Computed values

[r2SCAN+rVV10] Ga2SbP (I-42d), gap: HSE06, wavelength: 589, thickness: 500: calculated Kane energy at the minimum direct band gap = 5.63 eV
[r2SCAN+rVV10] lithium bismuth magnesium chloride LiBiMgCl6 (R3), gap: HSE06, wavelength: 589, thickness: 500: calculated Kane energy at the minimum direct band gap = 0.75 eV
[DFT-r2SCAN] LiCd7PdRh15O32 (Cm), gap: HSE06, wavelength: 589, thickness: 500: calculated Kane energy at the minimum direct band gap = 0.00 eV